Formula; Symmetry; System; Functional; Remark; Result
Ni7Si4; P-6m2, #187; (0001) plane strained biaxially by -0.5%; WC; -; density of states within about 0.4 eV of the Fermi energy 0.472 states/eV per atom
C14 Mg2Sr; P63/mmc, #194; -; r2SCAN; -; density of states within about 0.4 eV of the Fermi energy 0.674 states/eV per atom
GaSi3Zr2; C2/m, #12; -; PBE; -; density of states within about 0.4 eV of the Fermi energy 0.293 states/eV per atom
Ni9Sn2Sb; I4/mmm; -1.5% uniaxial strain along [100]; PBE; doubtful: the average over energy may be far from the value at the Fermi level itself, and can even change the other way; density of states within about 0.4 eV of the Fermi energy 0.862 states/eV per atom
Ti7C3N4; R3m; +0.75% biaxial strain in the (11-20) plane; r2SCAN; -; "density of states within about 0.4 eV of the Fermi energy 0.314 states/eV per atom; energy relative to the unstrained structure 2.050 meV/atom; direction-averaged in-plane stress σ_ip (positive for tension) 4.477 GPa"
CGe3Si6Sn2; Cm, #8; (001) plane strained biaxially by -2.25%, remaining dimensions unchanged; r2SCAN; -; "density of states within about 0.4 eV of the Fermi energy 0.100 states/eV per atom; energy relative to the unstrained structure 14.07 meV/atom; direction-averaged in-plane stress σ_ip (positive for tension) -4.828 GPa"
AlP2N3; P3m1; on the lattice of AlB2N3; r²SCAN+D3(BJ); -; density of states within about 0.4 eV of the Fermi energy 0.136 states/eV per atom
HfWTi2O8; Pm; -1.5% uniaxial strain along [100]; r2SCAN; -; "density of states within about 0.4 eV of the Fermi energy 0.471 states/eV per atom; energy relative to the unstrained structure 1.167 meV/atom; uniaxial stress (+ tensile, − compressive) -2.021 GPa"